Simulation summary

In2Ga3P5 in Imm2, (100) surface, 4.0 Å film by PBE => conduction band minimum below the vacuum level 3.70 eV
argutite (GeO<sub>2</sub>), (100) surface, 4.5 Å thick layer by PBE => conduction band minimum below the vacuum level 6.12 eV